First-principles data

| compound | system | theory | remark | transition level above valence band of Al0.25Ga0.75N (-2/-3) [eV] |
|---|---|---|---|---|
| an Al vacancy near the interface of Si3N4 on the polar faces of Al0.25Ga0.75N | 3.2 Å into the Al0.25Ga0.75N from interface 1, the metal face, (0001), of Al0.25Ga0.75N against Si3N4, at a site bonded to 4 N | TASK | one site in one model; a nearby site is lower; a lower state of another sort isn't counted; the defect moves or rebonds away from this site; the same calculation in HSE06 missed its lab check | 1.74 |